First-principles data

formula  space group  case  functional  result  measured
Li4AgCl5  I-4  -  r2SCAN  theoretical energy band gap 4.43 eV  -
rhombohedral Sc2HfC2Cl2  No. 166  -  r2SCAN+rVV10  crystal density 5.32 g/cm^3; cohesive energy (E_coh) 6.38 eV/atom; total DOS at the Fermi energy 0.101 per eV per atom  -
rhombohedral NH4Cl3  No. 160  -  rev-vdW-DF2  theoretical direct band gap 2.52 eV  -
monoclinic Sr2NiPoO6  No. 14  -  r2SCAN+U  net spin moment 0.00 μB per atom  -
rhombohedral In2Se2S  No. 160  -  DD-RSH-CAM with spin-orbit coupling  offset of the lowest direct gap above the band gap calculated with DD-RSH-CAM 0.00 eV  -
fluorite-type lutetium dihydride  No. 225  -  PBE  crystal density 9.30 g/cm^3; energy above the convex hull of competing phases -25 meV/atom; cohesive energy (E_coh) 3.56 eV/atom; total DOS at the Fermi energy 0.20 per eV per atom  density = 9.22 g/cm³ (fluorite)
hexagonal cesium silicofluoride (Cs2SiF6)  No. 186  -  r2SCAN  heat of formation -3.42 eV/atom  Cs2SiF6 (Fm-3m): formation enthalpy = -2801 kJ/mol (298 K)
monoclinic LiAl2SbN4  No. 7  -  r2SCAN+rVV10  net spin moment 0.00 μB per atom  -
trigonal Li9Ta3N8  No. 164  -  r2SCAN  heat of formation -1.01 eV/atom  -
monoclinic V2F5  No. 15  -  r2SCAN+U  volume per atom 12.6 Å^3/atom  -
monoclinic Cs2MnP2O7  No. 8  -  HSE06  volume per atom 20.4 Å^3/atom  -
tetragonal RbSc2Cl2F5  No. 139  -  r2SCAN+rVV10  heat of formation -3.53 eV/atom  -
CoScO3 perovskite  -  -  r2SCAN+U  theoretical energy band gap 2.06 eV  -
hexagonal MnFeSb  No. 186  -  r2SCAN  volume per atom 16.5 Å^3/atom  -
LaNiIr3Be4  P4/mmm  -  r2SCAN  heat of formation -0.56 eV/atom  -
Ba2Mn3P2O2  I4/mmm  -  r2SCAN  heat of formation -1.66 eV/atom  -
Ba2Sb  I4/mmm  -  r2SCAN+rVV10  B0 27 GPa  -
tetragonal WTc2O6  No. 136  -  r2SCAN  maximum local magnetic moment 1.05 μ_B; magnetic polarization J 0.00 T; absolute spin polarisation at the Fermi level 0.0 %; energy change from FM to the most stable non-FM ordering -157.2 meV per magnetic atom  -
orthorhombic ordered Ga0.5Al0.5N  No. 33  -  HSE06  volume per atom 10.9 Å^3/atom  -
tetragonal Th2O2NH  No. 115  -  HSE06  theoretical direct band gap 3.41 eV  -
hexagonal KNbS2  No. 194  -  PBE  net spin moment 0.00 μB per atom  -
FrKAu2Cl6  I-4m2  -  HSEsol  theoretical direct band gap 1.50 eV; theoretical band gap including spin-orbit coupling 1.42 eV; crystal density 4.89 g/cm^3; energy above the convex hull of competing phases 21 meV/atom  -
orthorhombic TiCrP  No. 62  no spin  r2SCAN  shear modulus of elasticity 98 GPa; elastic modulus 254 GPa  -
cubic Mg4O(SO4)3  No. 215  -  r2SCAN  heat of formation -2.11 eV/atom  -